Computed values

r2SCAN run on an O vacancy in amorphous Ga-Zn oxide (Ga:Zn = 2:1), 168-atom sample no. 6 (remark: a learned potential made the glass; not checked against measurements) finished: long-range migration barrier from the deepest site (charge +2) = 1.14 eV
HSE06 run on interstitial H in a non-crystalline In-Ga-Zn mixed oxide (In:Ga:Zn = 5:1:3 by moles of metal), sample #1, 168 atoms (remark: a learned potential made the glass; the activation energy is too high, to judge by measurements) finished: long-range migration barrier from the deepest site (charge +1) = 1.33 eV
HSE06 (relaxed in HSE06) run on interstitial H in a non-crystalline In-Ga-Zn mixed oxide (In:Ga:Zn = 1:1:2 by moles of metal), sample #4, 162 atoms (remark: a learned potential made the glass; the activation energy is too high, to judge by measurements) finished: long-range migration barrier from the deepest site (charge +1) = 1.57 eV
HISS run on H at an interstitial site in amorphous Ga-Zn oxide (Ga:Zn = 5:1 at. ratio), sample #6, 174 atoms (remark: a learned potential made the glass; the activation energy is too high, to judge by measurements) finished: long-range migration barrier from the deepest site (charge +1) = 2.13 eV
DD-PBE0 run on interstitial H in a non-crystalline In-Ga-Zn mixed oxide (In:Ga:Zn = 3:1:2 by moles of metal), sample #7, 168 atoms (remark: a learned potential made the glass; the activation energy is too high, to judge by measurements) finished: long-range migration barrier from the deepest site (charge +1) = 1.46 eV
HSE06 (relaxed in HSE06) run on interstitial H in amorphous In-Ga-Zn oxide (In:Ga:Zn = 1:3:2), 168-atom sample no. 5 (remark: a learned potential made the glass; the activation energy is too high, to judge by measurements) finished: long-range migration barrier from the deepest site (charge +1) = 1.49 eV
HISS run on interstitial H in amorphous In-Ga-Zn oxide (In:Ga:Zn = 2:1:1), 171-atom sample no. 3 (remark: a learned potential made the glass; the activation energy is too high, to judge by measurements; the highest saddle's energy is only estimated) finished: long-range migration barrier from the deepest site (charge +1) = 1.76 eV
HISS run on interstitial H in a non-crystalline In-Ga-Zn mixed oxide (In:Ga:Zn = 2:1:2 by moles of metal), sample #2, 161 atoms (remark: a learned potential made the glass; the activation energy is too high, to judge by measurements; the highest saddle's energy is only estimated) finished: long-range migration barrier from the deepest site (charge +1) = 1.73 eV
HSE06 run on H at an interstitial site in low-density amorphous InGaZnO4, ρ = 4.75 g cm⁻³, mean over samples (remark: a learned potential made the glass; the activation energy is too high, to judge by measurements) finished: long-range migration barrier from the deepest site (charge +1) = 1.61 eV
HISS run on interstitial H in amorphous In-Ga oxide (In:Ga = 1:5), 180-atom sample no. 7 (remark: a learned potential made the glass; the activation energy is too high, to judge by measurements) finished: long-range migration barrier from the deepest site (charge +1) = 1.59 eV
HISS run on H at an interstitial site in amorphous In-Zn oxide (In:Zn = 1:1 at. ratio), sample #3, 162 atoms (remark: a learned potential made the glass; the activation energy is too high, to judge by measurements) finished: long-range migration barrier from the deepest site (charge +1) = 1.35 eV
HSE06 run on interstitial H in a non-crystalline In-Ga-Zn mixed oxide (In:Ga:Zn = 2:3:1 by moles of metal), sample #4, 174 atoms (remark: a learned potential made the glass; the activation energy is too high, to judge by measurements) finished: long-range migration barrier from the deepest site (charge +1) = 1.35 eV
r2SCAN run on O-vacancy defect in a-In-Ga-Zn-O of metal composition In:Ga:Zn = 1:2:1 (atomic), sample #6, 171 atoms (remark: a learned potential made the glass; not checked against measurements) finished: long-range migration barrier from the deepest site (charge +2) = 1.31 eV
HSE06 run on H at an interstitial site in amorphous In-Ga oxide (In:Ga = 3:1 at. ratio), mean over samples (remark: a learned potential made the glass; the activation energy is too high, to judge by measurements) finished: long-range migration barrier from the deepest site (charge +1) = 1.30 eV
r2SCAN run on vacant O site in amorphous In–Zn oxide (In:Zn = 1:5), sample #6, 150 atoms (remark: a learned potential made the glass; not checked against measurements) finished: long-range migration barrier from the deepest site (charge +2) = 1.00 eV
r2SCAN run on H at an interstitial site in amorphous In-Zn oxide (In:Zn = 1:3 at. ratio), sample #5, 153 atoms (remark: a learned potential made the glass; the activation energy is too high, to judge by measurements) finished: long-range migration barrier from the deepest site (charge +1) = 1.41 eV
HSE06 (relaxed in HSE06) run on vacant O site in amorphous In–Ga oxide (In:Ga = 1:2), sample #1, 180 atoms (remark: a learned potential made the glass; not checked against measurements; a lower path may be missing) finished: long-range migration barrier from the deepest site (charge +2) = 1.40 eV
DD-PBE0 run on an O vacancy in amorphous In-Ga-Zn oxide (In:Ga:Zn = 3:1:1), 168-atom sample no. 7 (remark: a learned potential made the glass; not checked against measurements; the highest saddle's energy is only estimated; corrected for the glass's own relaxation) finished: long-range migration barrier from the deepest site (charge +2) = 0.86 eV
HISS run on interstitial H in a non-crystalline In-Ga-Zn mixed oxide (In:Ga:Zn = 3:2:1 by moles of metal), sample #6, 174 atoms (remark: a learned potential made the glass; the activation energy is too high, to judge by measurements) finished: long-range migration barrier from the deepest site (charge +1) = 1.56 eV
HSE06 (relaxed in HSE06) run on O-vacancy defect in a-In-Ga-Zn-O of metal composition In:Ga:Zn = 1:3:6 (atomic), mean over samples (remark: a learned potential made the glass; not checked against measurements) finished: long-range migration barrier from the deepest site (charge +2) = 1.53 eV
HISS run on vacant O site in amorphous In–Zn oxide (In:Zn = 1:2), sample #4, 156 atoms (remark: a learned potential made the glass; not checked against measurements) finished: long-range migration barrier from the deepest site (charge +2) = 1.13 eV
r2SCAN run on H at an interstitial site in amorphous In-Zn oxide (In:Zn = 2:1 at. ratio), sample #6, 168 atoms (remark: a learned potential made the glass; the activation energy is too high, to judge by measurements) finished: long-range migration barrier from the deepest site (charge +1) = 1.12 eV
HISS run on O-vacancy defect in a-In-Ga-Zn-O of metal composition In:Ga:Zn = 1:1:4 (atomic), sample #2, 156 atoms (remark: a learned potential made the glass; not checked against measurements; corrected for the glass's own relaxation) finished: long-range migration barrier from the deepest site (charge +2) = 1.78 eV
r2SCAN run on vacant O site in amorphous Ga–Zn oxide (Ga:Zn = 1:2), sample #6, 156 atoms (remark: a learned potential made the glass; not checked against measurements) finished: long-range migration barrier from the deepest site (charge +2) = 1.18 eV
HSE06 run on interstitial H in a non-crystalline In-Ga-Zn mixed oxide (In:Ga:Zn = 1:4:1 by moles of metal), sample #2, 174 atoms (remark: a learned potential made the glass; the activation energy is too high, to judge by measurements) finished: long-range migration barrier from the deepest site (charge +1) = 1.42 eV
HSE06 (relaxed in HSE06) run on an O vacancy in amorphous In-Ga oxide (In:Ga = 2:1), 180-atom sample no. 1 (remark: a learned potential made the glass; not checked against measurements) finished: long-range migration barrier from the deepest site (charge +2) = 1.23 eV
HISS run on H at an interstitial site in amorphous In-Ga oxide (In:Ga = 1:1 at. ratio), mean over samples (remark: a learned potential made the glass; the activation energy is too high, to judge by measurements) finished: long-range migration barrier from the deepest site (charge +1) = 1.63 eV
r2SCAN run on interstitial H in a non-crystalline In-Ga-Zn mixed oxide (In:Ga:Zn = 10:1:1 by moles of metal), sample #6, 177 atoms (remark: a learned potential made the glass; the activation energy is too high, to judge by measurements) finished: long-range migration barrier from the deepest site (charge +1) = 1.35 eV
HSE06 run on H at an interstitial site in amorphous Ga-Zn oxide (Ga:Zn = 1:1 at. ratio), sample #4, 162 atoms (remark: a learned potential made the glass; the activation energy is too high, to judge by measurements) finished: long-range migration barrier from the deepest site (charge +1) = 1.31 eV
HSE06 run on O-vacancy defect in a-In-Ga-Zn-O of metal composition In:Ga:Zn = 4:1:1 (atomic), sample #3, 174 atoms (remark: a learned potential made the glass; not checked against measurements) finished: long-range migration barrier from the deepest site (charge +2) = 1.02 eV
DD-PBE0 run on interstitial H in a non-crystalline In-Ga-Zn mixed oxide (In:Ga:Zn = 2:2:1 by moles of metal), mean over samples (remark: a learned potential made the glass; the activation energy is too high, to judge by measurements) finished: long-range migration barrier from the deepest site (charge +1) = 1.38 eV
HSE06 (relaxed in HSE06) run on a-Ga2O3:H_i, sample #2, 180 atoms (remark: a learned potential made the glass; the activation energy is too high, to judge by measurements) finished: long-range migration barrier from the deepest site (charge +1) = 1.22 eV